* antipolar orthorhombic ZrO2 (space group Pbca) with substitutional tin at 6.25% of cation sites and charge-uncompensated vacancies at 3.12% of O sites, no applied stress, one SQS realization with cell contents Zr30Sn2O62: DFT (r2SCAN) (remark: not checked against measurements) pseudocubic short-axis length 5.027 Å, length of the middle pseudocubic axis 5.124 Å, long-axis lattice parameter of the pseudocubic cell 5.278 Å
* orthorhombic antipolar HfO2 (space group No. 61, Pbca) containing strontium on 3.12% of its cation sites and charge-balancing oxygen vacancies on 1.56% of its O sites, εxx = εyy = -1% referred to the polar phase's (001) plane, this phase's own lowest-energy orientation, one SQS realization, Hf31SrO63: r²SCAN+rVV10 (remark: not checked against measurements) pseudocubic short-axis length 4.972 Å, length of the middle pseudocubic axis 5.097 Å, long-axis lattice parameter of the pseudocubic cell 5.191 Å
* orthorhombic antipolar HfO2 (space group No. 61, Pbca) containing indium on 18.8% of its cation sites and charge-balancing oxygen vacancies on 4.69% of its O sites, no applied stress, one SQS realization with cell contents Hf26In6O61: DFT (r2SCAN) (remark: not checked against measurements) pseudocubic short-axis length 5.057 Å, length of the middle pseudocubic axis 5.087 Å, long-axis lattice parameter of the pseudocubic cell 5.222 Å
* antipolar orthorhombic (Pbca) Hf0.5Zr0.5O2 with Si on 9.38% of the cation sites, stress-free, one quasi-random Zr15Hf14Si3O64 cell: r²SCAN+rVV10 (remark: not checked against measurements) pseudocubic short-axis length 4.988 Å, length of the middle pseudocubic axis 5.073 Å, long-axis lattice parameter of the pseudocubic cell 5.182 Å
* tetragonal P42/nmc Hf0.5Zr0.5O2 with Sb substituting 12.5% of the cation sites and charge-compensating vacancies on 3.12% of the O sites, no applied stress, one SQS realization with cell contents Hf14Zr14Sb4O62: DFT (LDA) (remark: not checked against measurements; the tetragonal cell is distorted, and is tetragonal only on average) pseudocubic short-axis length 5.039 Å, length of the middle pseudocubic axis 5.067 Å, long-axis lattice parameter of the pseudocubic cell 5.160 Å
* tetragonal P42/nmc phase of ZrO2 with 6.25% Ge on cation sites, the dopants filling neighbouring cation planes one after another, planes normal to the polar phase's c axis, Zr30Ge2O64 supercell, zero stress: DFT-PBEsol (remark: not checked against measurements) pseudocubic short-axis length 5.053 Å, length of the middle pseudocubic axis 5.067 Å, long-axis lattice parameter of the pseudocubic cell 5.171 Å
* m-phase Hf0.5Zr0.5O2 (P21/c) with a cerium content of 6.25% of all cations, εxx = εyy = -1% referred to the polar phase's (111) plane, this phase's own lowest-energy orientation, one SQS realization, Hf15Zr15Ce2O64: r²SCAN+rVV10 (remark: not checked against measurements; the monoclinic phase is strongly distorted) pseudocubic short-axis length 5.076 Å, length of the middle pseudocubic axis 5.186 Å, long-axis lattice parameter of the pseudocubic cell 5.380 Å
* P21/c monoclinic phase of HfO2 with Y dopants at 6.25% of cation sites and charge-neutralizing O vacancies at 1.56% of sites, εxx = εyy = -2% referred to the polar phase's (001) plane, this phase's own lowest-energy orientation, one SQS realization, Hf30Y2O63: DFT (r2SCAN) (remark: not checked against measurements) pseudocubic short-axis length 4.945 Å, length of the middle pseudocubic axis 5.156 Å, long-axis lattice parameter of the pseudocubic cell 5.378 Å
* HfO2 in the tetragonal P42/nmc phase with 25% zirconium substitution on the cation sublattice, no applied stress, one SQS realization with cell contents Hf24Zr8O64: hybrid DFT (HSE06) pseudocubic short-axis length 5.062 Å, length of the middle pseudocubic axis 5.062 Å, long-axis lattice parameter of the pseudocubic cell 5.190 Å
* P42/nmc-phase ZrO2 with 6.25% Y and 6.25% Sc cation substitution, compensated by vacancies on 3.12% of the O sites, no applied stress, one SQS realization with cell contents Zr28Y2Sc2O62: DFT (r2SCAN) (remark: not checked against measurements) pseudocubic short-axis length 5.115 Å, length of the middle pseudocubic axis 5.123 Å, long-axis lattice parameter of the pseudocubic cell 5.160 Å
* antipolar Pbca-ZrO2 with 12.5% of the host cations replaced by yttrium and 12.5% by tantalum, no applied stress, one SQS realization with cell contents Zr24Y4Ta4O64: r²SCAN+rVV10 (remark: not checked against measurements) pseudocubic short-axis length 5.046 Å, length of the middle pseudocubic axis 5.099 Å, long-axis lattice parameter of the pseudocubic cell 5.261 Å
* non-polar orthorhombic HfO2 (space group Pbcn) doped with 18.8 cat.% Ge, no applied stress, one SQS realization with cell contents Hf26Ge6O64: DFT-PBEsol (remark: not checked against measurements) pseudocubic short-axis length 4.839 Å, length of the middle pseudocubic axis 5.103 Å, long-axis lattice parameter of the pseudocubic cell 5.593 Å